Simulation summary

ordered Al₀.₂₅In₀.₇₅N (Cm), (010) in-plane biaxial strain of -1.5%
functional: DFT-HSE06
calculated band gap: 1.61 eV

Sn2O3 (P21/c), on the lattice of Pb2O3
functional: LAK
calculated band gap: 1.47 eV

BiSb₃Se₄Te₂ (Pm), (001) in-plane biaxial strain of +2.4%
functional: HSE06@PBE
calculated band gap: 0.56 eV

Ga₂BAsSb₂ (Imm2)
functional: DFT-r2SCAN
calculated band gap: 0.00 eV

wurtzite CdSe (P63mc)
functional: HSE06@PBE
calculated band gap: 1.46 eV
observed: band gap = 1.75 eV (wurtzite, 298 K)

ordered Hf₀.₅Zr₀.₅SeTe (P2/m), lattice fixed to that of HfPtSe₂Te₂
functional: DFT-PBEsol
calculated band gap: 0.00 eV

GeO (Cmc2₁), at 4 GPa
functional: DFT-PBE
calculated band gap: 1.52 eV

CuTe, sheet, +1.5% biaxial strain in its plane
functional: DFT-PBE
calculated band gap: 0.00 eV

Ga₂CaP₂ (P6₃/mmc), (0001) in-plane biaxial strain of +2.4%
functional: DFT-PBE
remark: doubtful: the gap is so narrow that the bands may be crossed or inverted
calculated band gap: 0.09 eV

ordered In₀.₅Al₁.₅O₃ (Cm), lattice fixed to that of InGa₃O₆
functional: DFT-HSE06
calculated band gap: 4.35 eV

ordered LiGa₀.₅Al₀.₅O₂ (C2/m), (001) in-plane biaxial strain of +1%
functional: PBE0@PBE
calculated band gap: 6.91 eV

ZnGeN₂ (P2₁/c), (001) in-plane biaxial strain of -0.75%
functional: DFT-PBEsol
calculated band gap: 1.60 eV
observed: unstrained ZnGeN2 (orthorhombic, Pna21): band gap = 3.3 eV

antifluorite Mg2Sn (Fm-3m), at 8 GPa
functional: revTPSS
calculated band gap: 0.00 eV
observed: Mg2Sn (antifluorite, Fm-3m) at ambient pressure: band gap = 0.21 eV (298 K)

10H-SiC (P3m1), +2% uniaxial deformation along [11̄00], cell otherwise fixed
functional: RPBE+D3
calculated band gap: 1.95 eV
observed: unstrained SiC (6H, P63mc): band gap = 3.0 eV (298 K)

TaHfSi₂ (R3̄m), uniaxial [112̄0] strain of +2%
functional: LDA (VWN)
calculated band gap: 0.00 eV

ferruccite (NaBF₄), +1% biaxial strain in (100), no Poisson relaxation
functional: HSE06@PBE
calculated band gap: 10.23 eV